DFT results

ScS2 [C2/m]
functional: r2SCAN+rVV10
D_calc: 2.89 g/cm3
formation energy with respect to competing phases: 68 meV atom⁻¹
cohesive energy: 5.23 eV/atom

orthorhombic V2ScGe [Cmcm, no. 63]
functional: r2SCAN
D_calc: 5.53 g/cm3
formation energy with respect to competing phases: 39 meV atom⁻¹
cohesive energy: 4.80 eV/atom
total DOS at the Fermi energy: 0.68 per eV per atom

Mn2WAl [Fm-3m]
functional: r2SCAN
D_calc: 9.34 g/cm3
formation energy with respect to competing phases: 93 meV atom⁻¹
cohesive energy: 4.58 eV/atom
total DOS at the Fermi energy: 0.38 per eV per atom

monoclinic Mg2BO4H [P2_1, no. 4]
functional: r2SCAN+rVV10
D_calc: 2.15 g/cm3
formation energy with respect to competing phases: 90 meV atom⁻¹
cohesive energy: 5.48 eV/atom

alpha-GeSe [Pnma, no. 62]
functional: r2SCAN+rVV10
D_calc: 5.32 g/cm3
cohesive energy: 3.59 eV/atom
measured: density = 5.6 g/cm³ (orthorhombic, 298 K), cohesive energy = 642 kJ/mol (heats of formation)

rhombohedral Ta2Sc2N [R-3m, no. 166]
functional: r2SCAN
D_calc: 9.39 g/cm3
formation energy with respect to competing phases: 266 meV atom⁻¹
cohesive energy: 6.37 eV/atom
total DOS at the Fermi energy: 0.92 per eV per atom

monoclinic Ga2SrBaSe5 [C2/c, no. 15]
functional: r2SCAN
D_calc: 4.37 g/cm3
formation energy with respect to competing phases: 239 meV atom⁻¹
cohesive energy: 3.75 eV/atom

Co3In [P4/nmm]
functional: r2SCAN
D_calc: 8.34 g/cm3
formation energy with respect to competing phases: 35 meV atom⁻¹
cohesive energy: 4.11 eV/atom
total DOS at the Fermi energy: 0.58 per eV per atom

orthorhombic AlNiBaSi2 [Pnma, no. 62]
functional: r2SCAN
D_calc: 4.47 g/cm3
formation energy with respect to competing phases: 182 meV atom⁻¹
cohesive energy: 4.29 eV/atom
total DOS at the Fermi energy: 0.38 per eV per atom

rhombohedral NiCd4O5 [R-3m, no. 166]
functional: r2SCAN+U
D_calc: 8.01 g/cm3

D03 WTa3 [Fm-3m, no. 225]
functional: r2SCAN
D_calc: 17.36 g/cm3
formation energy with respect to competing phases: 24 meV atom⁻¹
cohesive energy: 8.00 eV/atom
total DOS at the Fermi energy: 0.98 per eV per atom

monoclinic Os3Ce4 [C2/m, no. 12]
functional: r2SCAN
D_calc: 12.13 g/cm3
formation energy with respect to competing phases: 11 meV atom⁻¹
cohesive energy: 5.98 eV/atom
total DOS at the Fermi energy: 1.24 per eV per atom

hexagonal AlBe4Mn [P6_3mc, no. 186]
functional: r2SCAN
D_calc: 3.42 g/cm3
formation energy with respect to competing phases: -18 meV atom⁻¹
total DOS at the Fermi energy: 0.35 per eV per atom

monoclinic WVSi2 [P2/m, no. 10]
functional: r2SCAN
D_calc: 8.83 g/cm3
formation energy with respect to competing phases: 49 meV atom⁻¹
cohesive energy: 5.87 eV/atom
total DOS at the Fermi energy: 0.47 per eV per atom

monoclinic MoW2N5 [Cm, no. 8]
functional: r2SCAN
D_calc: 10.55 g/cm3
cohesive energy: 6.00 eV/atom
total DOS at the Fermi energy: 0.103 per eV per atom

MnFeGe2 [C2/m]
functional: r2SCAN
D_calc: 7.25 g/cm3
formation energy with respect to competing phases: 83 meV atom⁻¹
cohesive energy: 3.95 eV/atom
total DOS at the Fermi energy: 0.40 per eV per atom